Simulation summary

At the r²SCAN level, In$_{2}$NbO$_{5}$ (space group Pnma, #62) shows a mean atomic volume of 13 Å3/atom.

According to r2SCAN+U+rVV10, MnFeO$_{2}$(OH) (space group P$\bar{3}$m1, #164) has a ΔE$_{f}$ of -1.6 eV/atom.

At the r²SCAN level, Sc$_{2}$ZrO$_{5}$ (space group P31m, #157) shows a computed E$_{g}$ of 4.4 eV.

At the PBEsol level, NbW$_{3}$O$_{8}$ (space group Pmmm, #47) shows a modulus of rigidity of 141 GPa and a Young's modulus of 366 GPa.

According to r²SCAN, Ba$_{3}$GaTiN$_{4}$ (space group P2$_{1}$/c, #14) has a density of 5.37 g/cm³, an energy above the lowest-energy combination of other phases of 96 meV per atom and an E$_{coh}$ of 4.62 eV/atom.

At the r²SCAN level, CsFeMoO$_{5}$ (space group P3$_{1}$, #144) shows a magnetic moment of 0.0 μB per atom.

At the r2SCAN+rVV10 level, LaMg3InAs4 (space group P-42m) shows a ΔE$_{f}$ of -0.8 eV/atom.

According to r²SCAN, AuBO$_{2}$ (space group P1, #1) has a magnetic moment of 0.0 μB per atom.

At the r²SCAN level, the (110) surface of YMnScS4 (space group Imma) (remark: may be polar) shows a surface energy γ of 0.8 J/m^2.

At the r2SCAN+rVV10 level, Ba$_{4}$Ag$_{2}$PbBi$_{2}$Te$_{4}$Se$_{2}$ (space group R$\bar{3}$m, #166) (remark: without spin-orbit coupling) shows a computed E$_{g}$ of 0.0 eV.

According to r2SCAN+rVV10, GeB2Se5 (space group P42/mcm) has a computed minimum direct band gap of 1.66 eV.

According to r²SCAN, PtGaAlO$_{5}$ (space group P$\bar{1}$, #2) has a ΔE$_{f}$ of -1.9 eV/atom.